We ran transition-state theory on HSE06-D3(BJ)//r²SCAN+rVV10 on the reaction O-Cu(dmap)* + H2O → O-Cu(OH)* + Hdmap (co-reactant's ligand exchange; following O-H* + Cu(dmap)2 → O-Cu(dmap)* + Hdmap; the grafted Cu is bonded to one O and one OH of the surface; dmap = 1-dimethylamino-2-propoxo) on α-cristobalite SiO2(101) with 4.9 single silanols per nm² (1.63 nm² cell) (remark: r2SCAN+rVV10 missed its lab check on barriers; the products lie above the transition state; the reference surface relaxed to a lower form) and found that its log10 of the rate constant of crossing the barrier in s⁻¹ (from the adsorbed state, 300 °C) is 4.9 and its log10 of the rate constant of crossing the barrier in s⁻¹ (from the adsorbed state, 400 °C) is 6.1.

We ran transition-state theory on rev-vdW-DF2//r²SCAN+rVV10 on the reaction N-H* + SiH2Me2 → N-SiHMe2* + H2 (first ligand exchange) on β-Si₃N₄(0001) functionalized with 6.0 NH₂ and 6.0 NH per square nanometer (calculated in a cell of 1.50 square nanometers) (remark: r2SCAN+rVV10 missed its lab check on barriers) and found that its log10 of the rate constant of crossing the barrier in s⁻¹ (from the adsorbed state, 300 °C) is -0.1 and its log10 of the rate constant of crossing the barrier in s⁻¹ (from the adsorbed state, 400 °C) is 1.6.

We ran transition-state theory on rev-vdW-DF2//r²SCAN+rVV10 on the etch step (*Ge)2(*GeH)Ge(SH) + HF(g) + HF(g) → (*Ge)(*GeH)GeF(SH) + *GeH + HF(g) (HF breaking the Ge-Ge back bond, with a second HF as the proton's relay) on Ge(100)-(2×1):H,SH in which every dimer carries one SH and one H and every SH sits on the same side of the row (site Ge coordinated initially by S (2.26 Å) plus Ge (2.45, 2.46, 2.50 Å), 1.28 nm² surface cell) (remark: r2SCAN+rVV10 missed its lab check on barriers) and found that its log10 of the rate constant of crossing the barrier in s⁻¹ (from the adsorbed state, 25 °C) is -8.3, its log10 of the rate constant of crossing the barrier in s⁻¹ (from the adsorbed state, 250 °C) is 0.8 and its log10 of the rate constant of crossing the barrier in s⁻¹ (from the adsorbed state, 600 °C) is 5.6.